DFT results

Within one-shot HSE06 on r2SCAN+rVV10 orbitals and geometries, a free-standing (011) film of 8 cation layers cut from polar orthorhombic (Pca21) ZrO2 (polar axis c, with 3 × (O added as a peroxide) on each face per 38 Å² cell) (remark: not checked against measurements; includes the effect of the field from its faces' net charge) is found to have a slab energy in excess of the bulk crystal and free O2 at 0 K, divided by the total area of both surfaces of 2.301 J/m^2 and a formation energy relative to monoclinic P21/c bulk and gas-phase O2 at 0 K of 741.5 meV per cation. An O atom (bonded to 1 Ga and 2 Zn at 1.80 to 2.03 Å) in amorphous Ga-Zn oxide (Ga:Zn = 1:1) (defect-free, quenched sample 2) was studied in r²SCAN (remark: such values missed their lab check; a learned potential made the glass), where its C_Q(¹⁷O) equals 5.01 MHz and its quadrupolar asymmetry equals 0.35. The reaction N-H* + SiMe3(NMe2) → N-SiMe3* + HNMe2 (first ligand exchange) on Si(100)-(2×1) with one NH2 and one H per dimer, all NH2 on the same side of the dimer row (slab model with a 1.18 nm² lateral cell) was studied in ωB97M-V//r2SCAN+rVV10 with a CCSD(T) cluster correction (remark: r2SCAN+rVV10 missed its lab check on barriers), where its surface reaction barrier from the adsorbed reactant, E_act equals 1.27 eV, its ETS relative to separated reactants equals 0.73 eV, its Ea,rev (from adsorbed products) equals 1.57 eV and its overall reaction barrier, maximum energy rise from any state to a subsequent state, including product desorption equals 1.27 eV. The reaction MoCl5 → MoCl4* + Cl* at a full inhibitor layer of ethanol (bound by EtOH + OH* → C2H5O* + H2O; 4.7 per nm²) on a-Ta2O5 slab with 4.7 surface OH per nm² (1.27 nm² of surface per supercell) was studied in rev-vdW-DF2//r2SCAN+rVV10 (remark: not checked against measurements; an unconfirmed saddle; one patch of a glass that a learned potential made; the slab has a lower form), where its ETS relative to the separated reactants equals 0.00 eV and its ETS − EIS, with the adsorbed state as initial state (IS) equals 0.47 eV. An O atom (bonded to 2 Ga and 1 Zn at 1.81 to 2.01 Å) in amorphous InGaZnO4 with a low mass density of 5.24 g cm⁻³ (defect-free, melt-quenched sample 5) was studied in LAK on r2SCAN geometries (remark: such values missed their lab check; a learned potential made the glass), where its C_Q(¹⁷O) equals 4.18 MHz. A free-standing 0.94 nm diameter [111] nanowire of Mo (Im-3m) (12 atoms per repeat) was studied in RPBE on rescaled r2SCAN geometries (remark: not checked against measurements), where its energy per atom relative to the bulk crystal at 0 K equals 1.203 eV/atom and its excess energy per unit nominal surface area at 0 K equals 2.84 J/m^2. the CN⁻ anion in water (singlet; ligand, in any protonation state: cyanide) was studied in ωB97M-V/SMD//B3LYP-D4 with no outer waters, where its E_HOMO equals -9.935 eV, its E_LUMO (possibly a diffuse state) equals 2.224 eV, its ΔG_solv (implicit solvent) equals -266.2 kJ mol⁻¹ and its dipole moment μ about the centre of mass equals 0.54 D. Within r²SCAN, an interstitial sodium atom (Na_i) in hexagonal lanthana (P-3m1) is found to have a Q_Bader(Na), q = +1 of 0.84 e.